{"formula": "bare RuAl(110)", "case": "surface Ru atom (bonded to 6 Al and 4 Ru, and to 2 C of the adsorbate; 0.2 Å above the adsorbate-free surface's top heavy atom; one of 3 alike) beside intact adsorbed (benzene)(1,3-cyclohexadiene)ruthenium, coverage 1.00 per nm²", "xc": "r²SCAN ΔSCF on r²SCAN+rVV10 geometries", "remark": "its lab check passed, but had no case like this; partly dissociated, with a bond stretched by over 18%; at best metastable, as a reacted form is lower", "Ru 3d5/2 core-level shift with respect to the substrate line [eV]": 0.33, "initial-state contribution to the Ru 3d5/2 core-level shift relative to the substrate peak [eV]": 0.33, "final-state component of the Ru 3d5/2 CLS (referenced to the substrate line) [eV]": 0.00}